With rev-vdW-DF2 on r2SCAN+rVV10 geometries, we obtain for the reaction Si-CH3 + HF → Si-F + CH4 of one molecule with one Si-CH3 bond in organosilicate glass (SiCOH) with one methyl group to each Si (modelled as Si22C22O33H66) (at one 1.85 Å bond picked for a low transition state, with the attacked Si bonded to 2 O and 2 C, and the leaving C to 3 H and 1 Si at angles of 111°, 111° and 113° to the bond) (remark: not checked against measurements; the glass is a bond-switching model) a ΔE(free molecule + empty glass → pre-reaction complex) of -0.46 eV.
Calculations on an O atom (in ClMoO2; bonded to Mo) of reacted MoO2Cl2 (split into ClMoO2 (on Ge and Si) and Cl (on Si)) on bare Si$_{0.5}$Ge$_{0.5}$(100) slab with surface dimers buckled in a p(2 × 2) pattern (adsorbate coverage of 0.82 per nm²) with HSE06 ΔSCF on r2SCAN+rVV10 geometries (remark: its lab check passed, but had no case like this; one random arrangement of the alloy; other products may be lower; less sure, as electrons probably drifted into a level that the hole pulls down) yield an O 1s binding energy (referenced to the vacuum level of the adsorbate-free surface, calibrated to one measured line) of 535.79 eV.
Calculations on a Se atom (in HSe; bonded to H, and to Si and Co of the surface) of reacted H2Se (split into HSe (on Co and Si) and H (on Co)) on bare CoSi2(111), ending in a Si-Co-Si trilayer (coverage 0.91 per nm²) with RPBE ΔSCF on r2SCAN+rVV10 geometries (remark: not checked against measurements; other products may be lower) yield an E$_{B}$(Se 3d5/2) + Φ(adsorbate-free surface) − E$_{B}$(Se 3d5/2 of Se bonded to 2 H in gas-phase H$_{2}$Se) of -2.40 eV.
With r2SCAN + one-dimensional multiphonon theory with HSE06 coupling, we obtain for a silicon divacancy (V$_{\mathrm{Si}}$–V$_{\mathrm{Si}}$) in 4H-silicon carbide (space group P6$_{3}$mc) (on two quasi-cubic Si lattice sites, total spin moment 2 μB in the 0 charge state and 3 μB in the -1 charge state) (remark: the same atoms are lower as another defect; the spin is unsure; may be a broken-symmetry spin state; from an extrapolated curve; other routes probably dominate; such values missed their lab check badly, and real capture can be far faster) a hole trapping cross-section at 300 K, direct multiphonon mechanism, trap charge -1 before capture of 3.8e-19 cm².
Calculations on the vacancy–O complex (V$_{\mathrm{N}}$–O$_{\mathrm{N}}$) in β-silicon nitride (charge +1, spin 1/2, on the N site with 3 Si at a mean 1.73 Å and the N site with 3 Si at a mean 1.74 Å, about Cs symmetry, nucleus: Si with 3 N at 1.71 Å, 2.51 Å from the atom with the most spin) with HSE06 (remark: this charge is never the stable one) yield a spin-up minus spin-down electron count in the atom's Voronoi cell of 0.221 electrons, a local s-channel spin population (PAW-sphere projection) of 0.030 electrons, a PAW-sphere p spin population of the atom of 0.074 electrons and an integrated d spin density inside the atomic PAW sphere of 0.016 electrons.
With LAK on r2SCAN geometries, we obtain for an O atom (bonded to 3 In; 3.71 Å from the defect) at an O vacancy (charge +2; the missing O was bonded to 2 In and 1 Zn; nearest metals Zn at 2.8 Å, In at 2.9 Å, Zn at 3.2 Å, In at 3.3 Å and Ga at 3.6 Å) in a-InGaZnO$_{4}$ at a low density of 5.53 g/cm³ (remark: such values missed their lab check; a learned potential made the glass) a C_Q(¹⁷O) of 4.02 MHz.
With HSE06 on r2SCAN+rVV10 geometries, we obtain for the 180° domain wall on (010) in polar orthorhombic (Pca21) Hf$_{0.964}$Y$_{0.018}$Nb$_{0.018}$O$_{2}$ (inverted tetragonal order, polar layers lined up across the wall, wall region of Pbca type, single disorder realization, 168 sites) (remark: not checked against measurements) an areal energy density of the domain wall of -9 mJ/m².
Calculations on a free-standing 1.01 nm thick (0001) film of TaN (space group P-6m2) (7 atomic layers, both faces Ta-terminated) with PBEsol on rescaled r2SCAN geometries (remark: functionals differ widely on its moments) yield a highest atom-resolved magnetic moment of 0.00 Bohr magnetons.